First-principles data

| Crystal | System | Method | Remark | Bond-averaged Cl–Ir ICOHP for added Cl with 3-fold Ir coordination in an fcc hollow [eV] | Average ICOBI-derived bond order between an added Cl atom in an fcc hollow and its 3 bonded Ir neighbors |
|---|---|---|---|---|---|
| Ir(111) surface carrying 3.9 adsorbed chlorine atoms per nm², with no termination before adsorption | 0.76 nm^2 surface supercell | r2SCAN+rVV10 | from a provisional projection | -1.68 | 0.24 |